- a-InGaZnO$_{4}$ model prepared by cooling at 270 K/ps, In atom (bonded to 5 O at 2.06 to 2.25 Å), defect-free quenched configuration #5: r²SCAN (remark: such values missed their lab check, which had only other elements; a learned potential made the glass) C_Q (e²qQ/h) of ¹¹⁵In 189 MHz, asymmetry η$_{Q}$ of the quadrupole coupling tensor 0.73
- a-In–Ga–Zn–O with cation ratio In:Ga:Zn = 3:1:2, In atom (bonded to 6 O at 2.14 to 2.42 Å), defect-free quenched configuration #4: LAK on r²SCAN geometries (remark: such values missed their lab check, which had only other elements; a learned potential made the glass) C_Q (e²qQ/h) of ¹¹⁵In 128 MHz
- a-In-Zn-O (cation ratio In:Zn = 1:2), In atom (bonded to 5 O; to 6 O without the defect; 2.33 Å from the defect) at an O vacancy (charge 0; the missing O was bonded to 3 In and 1 Zn; nearest metals In at 1.2 Å, Zn at 2.1 Å, In at 2.3 Å, In at 3.1 Å and In at 3.2 Å): r²SCAN (remark: such values missed their lab check, which had only other elements; a learned potential made the glass; the structure isn't a minimum in HSE06) C_Q (e²qQ/h) of ¹¹⁵In -230 MHz, asymmetry η$_{Q}$ of the quadrupole coupling tensor 0.73
- amorphous In-Ga-Zn oxide (In:Ga:Zn = 4:2:3), In atom (bonded to 6 O; 3.71 Å from the defect) at an O vacancy holding one H (charge +1; as H on metal; the missing O was bonded to 2 In and 1 Ga; nearest metals Ga at 1.7 Å, In at 2.2 Å, In at 2.3 Å, Zn at 2.7 Å and Zn at 3.5 Å): LAK on r²SCAN geometries (remark: such values missed their lab check, which had only other elements; a learned potential made the glass) C_Q (e²qQ/h) of ¹¹⁵In -158 MHz
- amorphous In$_{2}$O$_{3}$ (a-In$_{2}$O$_{3}$), In atom (bonded to 5 O and 1 H; to 6 O without the defect; 1.96 Å from the defect) at an O vacancy holding two H (charge +2; as one H on metal and a hydroxyl; the missing O was bonded to 4 In; nearest metals In at 2.0 Å, In at 2.1 Å, In at 2.7 Å, In at 2.8 Å and In at 3.8 Å): LAK on r²SCAN geometries (remark: such values missed their lab check, which had only other elements; a learned potential made the glass) C_Q (e²qQ/h) of ¹¹⁵In -213 MHz
- a-In–Ga–Zn–O with cation ratio In:Ga:Zn = 4:1:1, In atom (bonded to 4 O and 1 H; to 5 O without the defect; 2.23 Å from the defect) at an O vacancy holding one H (charge +1; as H on metal; the missing O was bonded to 3 In and 1 Ga; nearest metals In at 2.1 Å, Ga at 2.2 Å, In at 2.3 Å, In at 2.7 Å and Zn at 3.0 Å): HSE06 on r²SCAN geometries (remark: such values missed their lab check, which had only other elements; a learned potential made the glass) C_Q (e²qQ/h) of ¹¹⁵In 304 MHz
- amorphous In-Zn oxide (In:Zn = 2:1), In atom (bonded to 6 O at 2.12 to 2.43 Å), defect-free, quenched sample 2: HSE06 on r²SCAN geometries (remark: such values missed their lab check, which had only other elements; a learned potential made the glass) C_Q (e²qQ/h) of ¹¹⁵In 303 MHz
- a-In–Ga–Zn–O with cation ratio In:Ga:Zn = 1:2:1, In atom (bonded to 5 O; 3.96 Å from the defect) at an O vacancy (charge 0; the missing O was bonded to 1 In, 2 Ga and 1 Zn; nearest metals Ga at 1.6 Å, In at 1.7 Å, Ga at 2.5 Å, Zn at 2.6 Å and In at 3.8 Å): HSE06 on r²SCAN geometries (remark: such values missed their lab check, which had only other elements; a learned potential made the glass) C_Q (e²qQ/h) of ¹¹⁵In -317 MHz
- a-In–Ga–Zn–O with cation ratio In:Ga:Zn = 5:1:3, In atom (bonded to 6 O; 3.25 Å from the defect) at an O vacancy (charge +2; the missing O was bonded to 2 In and 1 Zn; nearest metals Zn at 2.2 Å, In at 2.3 Å, In at 2.7 Å, Zn at 3.2 Å and In at 3.3 Å): HSE06 on r²SCAN geometries (remark: such values missed their lab check, which had only other elements; a learned potential made the glass) C_Q (e²qQ/h) of ¹¹⁵In 92 MHz
- a-In-Ga-O (cation ratio In:Ga = 3:1), In atom (bonded to 5 O at 2.02 to 2.34 Å), defect-free quenched configuration #1: r²SCAN with semicore states (remark: such values missed their lab check, which had only other elements; a learned potential made the glass) C_Q (e²qQ/h) of ¹¹⁵In -189 MHz
- a-In–Ga–Zn–O with cation ratio In:Ga:Zn = 10:1:1, In atom (bonded to 5 O; 2.57 Å from the defect) at interstitial H (charge -1; as a hydroxyl; nearest metals In at 2.4 Å, In at 2.5 Å, In at 2.6 Å, In at 2.7 Å and In at 2.9 Å): r²SCAN (remark: such values missed their lab check, which had only other elements; a learned potential made the glass; the structure isn't a minimum in HSE06; it may ionize in a larger cell; metals trap two of the electrons, and in HSE06 such forms are almost never as stable as charge +1; includes a lasting rearrangement of the glass) C_Q (e²qQ/h) of ¹¹⁵In 230 MHz, asymmetry η$_{Q}$ of the quadrupole coupling tensor 0.71
- a-In–Ga–Zn–O with cation ratio In:Ga:Zn = 2:1:1, In atom (bonded to 5 O; 2.52 Å from the defect) at an O vacancy holding two H (charge +2; as one H on metal and a hydroxyl; the missing O was bonded to 2 In and 2 Zn; nearest metals Zn at 1.9 Å, In at 2.2 Å, In at 2.2 Å, Zn at 2.6 Å and Zn at 3.5 Å): LAK on r²SCAN geometries (remark: such values missed their lab check, which had only other elements; a learned potential made the glass) C_Q (e²qQ/h) of ¹¹⁵In -111 MHz
- a-In-Ga-O (cation ratio In:Ga = 2:1), In atom (bonded to 7 O; 2.68 Å from the defect) at interstitial H (charge -1; as a hydroxyl; nearest metals In at 2.4 Å, In at 2.6 Å, In at 2.7 Å, In at 2.8 Å and Ga at 3.1 Å): HSE06 on r²SCAN geometries (remark: such values missed their lab check, which had only other elements; a learned potential made the glass; metals trap two of the electrons, and in HSE06 such forms are almost never as stable as charge +1; the sign means little, as η is near 1) C_Q (e²qQ/h) of ¹¹⁵In -302 MHz
- a-In–Ga–Zn–O with cation ratio In:Ga:Zn = 2:2:1, In atom (bonded to 6 O; 3.88 Å from the defect) at interstitial H (charge +1; as a hydroxyl; nearest metals In at 2.3 Å, Ga at 2.6 Å, In at 2.6 Å, In at 2.7 Å and Ga at 2.9 Å): r²SCAN (remark: such values missed their lab check, which had only other elements; a learned potential made the glass) C_Q (e²qQ/h) of ¹¹⁵In -150 MHz, asymmetry η$_{Q}$ of the quadrupole coupling tensor 0.74
- a-In-Zn-O (cation ratio In:Zn = 1:1), In atom (bonded to 6 O at 2.11 to 2.23 Å), defect-free quenched configuration #3: r²SCAN with semicore states (remark: such values missed their lab check, which had only other elements; a learned potential made the glass; the sign means little, as η is near 1) C_Q (e²qQ/h) of ¹¹⁵In -140 MHz